First-principles data

formula	space group	case	functional	remark	energy barrier Eb [eV]
Nb3Al	#223	jump of one matrix niobium atom into an adjacent vacant niobium site, migration path of 2.59 Å, initial-to-final site vector (0.5, 0, 0) in crystal coordinates	RPBE	not checked against measurements; the lattice has imaginary phonons in one or more functionals	0.31
CuAl2	#140	jump of one matrix copper atom into an adjacent vacant copper site, migration path of 4.24 Å, initial-to-final site vector (-0.5, -0.5, 0) in crystal coordinates	DFT-PBEsol	not checked against measurements; the jump passes through an intermediate minimum	2.34
Au	#225	jump of one matrix gold atom into an adjacent vacant gold site, migration path of 2.92 Å, initial-to-final site vector (0, 0.5, 0.5) in crystal coordinates	RPBE	not checked against measurements	0.47
Ru	#194	migration of a substitutional Mn impurity atom into a neighboring V_Ru, migration path of 2.7 Å, initial-to-final site vector (1, 1, 0) in crystal coordinates	DFT-PBEsol	not checked against measurements	1.54
Ta	#229	migration of a substitutional Ag impurity atom into a neighboring V_Ta, migration path of 2.86 Å, initial-to-final site vector (0.5, 0.5, 0.5) in crystal coordinates	DFT (r2SCAN)	not checked against measurements	0.97
Nb	#229	jump of one matrix niobium atom into an adjacent vacant niobium site, migration path of 2.86 Å, initial-to-final site vector (0.5, 0.5, 0.5) in crystal coordinates	DFT (r2SCAN)	not checked against measurements	0.63
Al	#225	migration of a substitutional Ni impurity atom into a neighboring V_Al, migration path of 2.83 Å, initial-to-final site vector (0, 0.5, 0.5) in crystal coordinates	DFT (r2SCAN)	not checked against measurements	0.93
W	Im-3m	jump of one solute Nb atom into a neighboring W vacancy, 2.74 Å jump with fractional vector 0.5, 0.5, 0.5	DFT (r2SCAN)	not checked against measurements	1.56